DFT results

- AlIn2Ga3As2Sb4 (#21): HSE06 hybrid DFT formation energy 0.03 eV per atom
- Ag2CdSiS3Te (#8): DFT (PBEsol) formation energy -0.36 eV per atom
- AgInSe2 (#156): PET-OMat-S (machine-learned potential) formation energy -0.36 eV per atom [lab value: AgInSe2 (I-42d): formation enthalpy -241.8 kJ/mol, or -0.6265 eV/atom]
- VTe4 (#124): DFT-LDA (remark: doubtful: it includes the strain energy of another functional's geometry) formation energy -0.16 eV per atom
- MgAl2B6 (P6/mmm): MS-B86bl (remark: doubtful: it includes the strain energy of another functional's geometry) formation energy -0.12 eV per atom
- TlP5 (#26): HSE06 hybrid DFT formation energy -0.06 eV per atom
- NiCu8 (#139): r2SCAN meta-GGA formation energy 0.01 eV per atom
- Sc4PtCu2Al (#166): DFT-LDA (remark: doubtful: it includes the strain energy of another functional's geometry) formation energy -0.58 eV per atom
- K3OBr (#127): SevenNet-0 (machine-learned potential) formation energy -1.40 eV per atom
- TlSe-type InGaSe2: DFT-LDA formation energy -0.51 eV per atom
- Hf6PdSb (#200): r2SCAN-L formation energy -0.24 eV per atom
- AtBr3 (#36): rVV10 formation energy -0.47 eV per atom